First-principles data

| Crystal | Symmetry | Method | Result |
|---|---|---|---|
| LaMg8Cu4 | I4/mmm | r²SCAN | permittivity at 633 nm (ε1) -14; permittivity at 633 nm (ε2) 19 |
| CaMo(BO3)2 | C2/c | r2SCAN+U shifted to the HSE06 gap | refractive index at 589 nm (at 4° from a) 1.98; refractive index at 589 nm (along b) 2.01; refractive index at 589 nm (nearly perpendicular to the ab plane) 2.17 |
| Rb(O2)3 | C2/c | r2SCAN shifted to the HSE06 gap | onset of direct absorption at 10 per μm 0.55 eV; efficiency of an ideal solar cell 0.5 μm thick by direct absorption 13.7 % |
| GaGeO3 | P-31m | r2SCAN shifted to the HSE06 gap | refractive index at long wavelengths 1.87; electronic permittivity 3.50; refractive index at 589 nm 1.91; birefringence at long wavelengths 0.040; birefringence at 589 nm 0.059; Abbe number 33 |
| CoAuTe4 | P2/m | r2SCAN+rVV10 | electrons per atom (filled shells, Te 5p) 4.2; band centre from the Fermi level (filled shells, Te 5p) -3.57 eV |
| K2VBr6 | C2/m | r2SCAN+U+rVV10 | site moments (V) 1.09 μB |
| Na3Co(AsO4)(CO3) | P2_1 | r2SCAN+U | mean Bader charge (Na) 0.89 e; mean Bader charge (Co) 1.44 e; mean Bader charge (C) 2.34 e; mean Bader charge (As) 2.80 e; mean Bader charge (O) -1.32 e |
| C12H36Cl3CrO6S6 | R-3 | r2SCAN+rVV10 shifted to the HSE06 gap | refractive index at long wavelengths 1.66; electronic permittivity 2.76; refractive index at 589 nm 1.68; birefringence at long wavelengths 0.010; birefringence at 589 nm 0.010; Abbe number 47 |
| RbBeScS3 | Cmcm | r2SCAN shifted to the HSE06 gap | refractive index at 589 nm (along a) 2.36; refractive index at 589 nm (along b) 2.17; refractive index at 589 nm (along c) 2.32 |
| Ag2HfS3 | C2/m | r²SCAN | hole mass (along b) 0.50 m_e; hole mass (at 3° from the normal to the bc plane) 0.68 m_e; hole mass (at 3° from c) 0.98 m_e |
| Pt2RhS6 | C2/m | r2SCAN+rVV10 | interband ε2 (0.5 eV) 18; interband ε2 (0.75 eV) 20; interband ε2 (1 eV) 4.9; interband ε2 (1.25 eV) 3.4; interband ε2 (1.5 eV) 5.6; interband ε2 (2 eV) 9.0 |
| UPtGe | Imm2 | r²SCAN | colour CIELAB (L*) 76; colour CIELAB (a*) 0.00; colour CIELAB (b*) 1; colour CIELAB (C*) 1 |